According to DFT (r2SCAN), BaH(OH) (space group Pnma, No. 62) has a shear elastic modulus of 25 GPa and a Young modulus of 62 GPa.
At the r2SCAN+U level, Cu$_{2}$NiTeO$_{6}$ (space group I2$_{1}$2$_{1}$2$_{1}$, No. 24) shows a shear elastic modulus of 66 GPa and a Young modulus of 174 GPa.